DFT results

| formula | symmetry | case | experiment | theory | remark | result |
|---|---|---|---|---|---|---|
| Al₃Ni₂Ti | P3̄m1, No. 164 | cell parameters taken from CoNi₂Al₃ | - | LDA | - | D(E) averaged from about 0.2 eV below to about 0.2 eV above EF 0.493 states/eV per atom |
| Ga₂IrLuRu | I4̄m2, No. 119 | - | - | SOGGA | - | V/N 17 Å³ per atom |
| BaP₃ | C2/m, No. 12 | - | - | HSE06 | without LO-TO splitting | maximum zone-center phonon frequency (no LO-TO splitting) 466 cm⁻¹ |
| Zr2TaNbGe2 | Immm | +3% biaxial strain in the (001) plane | - | r2SCAN | - | D(E) averaged from about 0.2 eV below to about 0.2 eV above EF 0.480 states/eV per atom; strain-induced change in total energy 31.12 meV per atom; mean biaxial stress (tension positive) 8.341 GPa |
| Nb₅Ti | Cmmm, No. 65 | external pressure of 7.5 GPa | - | MACE-MPA-0 (machine-learned potential) | - | wavenumber of the lowest-lying optical phonon at the Brillouin zone centre (negative if imaginary) 99.89 cm⁻¹ |
| Ga2PAs | Pmc21 | - | - | MACE-MPA-0 (machine-learned potential) | - | V/N 22 Å³ per atom |
| AuSbSr₂ | Fm3̄m, No. 225 | - | - | PBEsol | - | wavenumber of the lowest-lying optical phonon at the Brillouin zone centre (negative if imaginary) 44.93 cm⁻¹; direction-averaged lattice contribution to the thermal conductivity at 300 K 0.788 W m-1 K-1; mean κ_lat of the monoisotopic crystal at T = 300 K 0.789 W m-1 K-1 |
| C₈PbSi₇ | R3m, No. 160 | - | - | LDA | doubtful: the gap is so narrow that the bands may be crossed or inverted | calculated band gap 0.0 eV |
| LaPRu | P6₃/mmc, No. 194 | - | - | SCAN | - | calculated band gap 0.0 eV |
| AlNaS₂ | R3̄m, No. 166 | - | - | PBEsol | - | bulk modulus B0 63 GPa |
| Ga4AsSb3 | P3m1 | - | GaAs0.25Sb0.75 (alloy, F-43m): band gap = 0.68 eV (polycrystal, 300 K, optical) | HSE06 | - | calculated band gap 0.0 eV |
| SiSH2 | Cm | - | - | rVV10 | doubtful | length of lattice vector c 7.645 Å |